ferroelectric o-phase (Pca21) Hf0.5Zr0.5O2 (001) layer between two grounded W (110) contacts, 8 cation planes thick, ordered alloy, at -1% biaxial strain, bcc W strained to fit the film, abrupt single-domain model, polarization counted from cubic fluorite, at the interface that the polarization points toward
functional: r2SCAN+rVV10
remark: not checked against measurements
number of contacts from film Hf to electrode W, normalized by interface area: 15.5 per nm²
min. contact length (film Hf to electrode W): 2.85 Å
average Hf(film)–W(electrode) bond length: 3.29 Å